Computed values

When Co_4 on clean β-Mo₂N(001) (unreacted on the surface) is calculated with r²SCAN+rVV10 (remark: this method missed its lab check; rests on an intact structure that is metastable against reacting with the surface; the program warned about an electronic state; the slab's magnetism may be an artefact), the energy of the heaped or upright form less the flat-lying form is 1.23 eV.

When a 4-atom iridium nucleus on the surface of monolayer MoS₂ (unreacted on the surface) is calculated with HSE06+D3(BJ)//r²SCAN+rVV10 (remark: the same calculation in r2SCAN+rVV10 missed its lab check), the energy of the heaped or upright form less the flat-lying form is -0.91 eV.

When a 3-atom Ru cluster on TiN(111) capped by 1 ML O occupying the N sites of the following layer (unreacted on the surface) is calculated with RPBE (remark: the same calculation in r2SCAN+rVV10 missed its lab check; its magnetic state differs between methods; an idealized termination), the energy of the heaped or upright form less the flat-lying form is -0.32 eV.

We ran PBEsol on Ru2 cluster on Cu(100) (unreacted on the surface) (remark: the same calculation in r2SCAN+rVV10 missed its lab check) and found that its energy of the heaped or upright form less the flat-lying form is 2.48 eV.

When a 4-atom Co cluster on single-layer hexagonal BN (unreacted on the surface) is calculated with r²SCAN+rVV10 (remark: this method missed its lab check), the energy of the heaped or upright form less the flat-lying form is -0.61 eV.

When a 4-atom silver nucleus on the clean GaN(10-10) surface (unreacted on the surface) is calculated with HSE06+D3(BJ)//r²SCAN+rVV10 (remark: the same calculation in r2SCAN+rVV10 missed its lab check), the energy of the heaped or upright form less the flat-lying form is 0.43 eV.

We ran HSE06+D3(BJ)//r²SCAN+rVV10 on a 6-atom molybdenum nucleus on the clean α-Al₂O₃(0001) surface (unreacted on the surface) (remark: the same calculation in r2SCAN+rVV10 missed its lab check; the flat form isn't level) and found that its energy of the heaped or upright form less the flat-lying form is 0.24 eV.

We ran r²SCAN+rVV10 on Al_3 on low-temperature (α) cristobalite SiO₂(101), 4.9 F·nm⁻² (unreacted on the surface) (remark: this method missed its lab check; rests on an intact structure that is metastable against reacting with the surface) and found that its energy of the heaped or upright form less the flat-lying form is 0.12 eV.